Calculated properties

In₈IrCe₂ (P4/mmm) by DFT-r2SCAN -> density of states at the Fermi level 0.47 per eV per atom
TiAlCuS₄ (Imma) by DFT-r2SCAN -> density of states at the Fermi level 0.036 per eV per atom
Rh₃CoHf₄ (I4/mmm) by DFT-r2SCAN -> density of states at the Fermi level 0.72 per eV per atom
Ti5MoIr4 (P4/mmm) by DFT-r2SCAN -> density of states at the Fermi level 0.85 per eV per atom
MoTa₇ (R3̄m) by DFT-r2SCAN -> density of states at the Fermi level 1.06 per eV per atom
pentacopper silicide (Amm2) by DFT-r2SCAN -> density of states at the Fermi level 0.26 per eV per atom
MgPtAsO6 (P-31c) by DFT-r2SCAN -> density of states at the Fermi level 0.36 per eV per atom
NiY₂Ge₆ (Amm2) by DFT-r2SCAN -> density of states at the Fermi level 0.22 per eV per atom
Pt₁₄CrMo (P4/mmm) by DFT-r2SCAN -> density of states at the Fermi level 1.00 per eV per atom
Pd4Pt2Cu3 (C2/m) by DFT-r2SCAN -> density of states at the Fermi level 1.16 per eV per atom
LaYSc4 (Cmcm) by DFT-r2SCAN -> density of states at the Fermi level 1.26 per eV per atom
Cu6Si (R-3m) by DFT-r2SCAN -> density of states at the Fermi level 0.27 per eV per atom